Rh1 Ru1 Ti1 Zn1, film with its surfaces parallel to the (110) planes, ~9 Å thick by optPBE-vdW => workfunction 4.78 eV
1T-PtS2 (P-3m1), Ga substituting for Pt, 1 in 9 by HSE06 hybrid DFT (remark: doubtful: it includes the strain energy of another functional's geometry) => substitution energy 0.53 eV
(100)-oriented Co1 Ga1 Ge1 surface (P4/nmm), 9.8 Å thick film by DFT (PBEsol) => surface energy σ 1.27 J/m^2
Cd2 Hg1 Te3 (Cm) by HSE06 hybrid DFT => calculated widest DOS gap near the Fermi level EF 1.017 eV, calculated HOMO-LUMO gap 1.017 eV
Cr7 Se8 (C2/m), neutral N interstitial (Nᵢ), cell size N_atoms = 30 by DFT (PBEsol) => density of states within about 0.4 eV of the Fermi energy 0.572 states/eV per atom, spin polarization ratio near the Fermi energy 6.05 %, total spin magnetic moment of the cell 7.701 μB, largest single-site spin moment (m_max) 3.075 μB
C2 S1 Se1 Ti4 (P6̄m2), As-on-S substitution (As_{S}), 1-in-4 replacement by r2SCAN+SOC => density of states within about 0.4 eV of the Fermi energy 0.303 states/eV per atom
In1 Ni4 Y1 (F4̄3m), neutral missing In atom (V_{In}), cell size N_atoms = 24 by optB86b-vdW => density of states within about 0.4 eV of the Fermi energy 0.840 states/eV per atom
Fe2 Os1 Ru1 Sn2 Zr2 (P4̄2m) by PET-OMat-S (machine-learned potential) => volume per atom 16.2 Å3/atom
Co2 Ge1 Mn1 (Fm3̄m), Li-on-Mn substitution (Li_{Mn}), 1-in-8 replacement by PBEsol+DMFT => largest long-lived d-shell local moment in the paramagnetic state 3.377 μB, maximum short-time (τ = 0) d-shell moment 3.564 μB
Al2 As3 In1 (P1) by r2SCAN meta-GGA => lattice constant a 4.112 angstrom, unit-cell parameter b 7.130 angstrom, unit-cell edge length c 10.88 angstrom
Mo2 N4 Ti1 V1 (P6̄m2), C-on-N substitution (C_{N}) (next to 3 Mo and 3 V), 1-in-16 replacement by HSE06 hybrid DFT => density of states within about 0.4 eV of the Fermi energy 0.295 states/eV per atom
Mo2 Nb3 Ta1 W6 (Immm) by HSE06 hybrid DFT => density of states within about 0.4 eV of the Fermi energy 0.403 states/eV per atom, ΔH_mix relative to NbW₂Mo (Immm) and NbW₂Ta (Immm) -5.956 meV per atom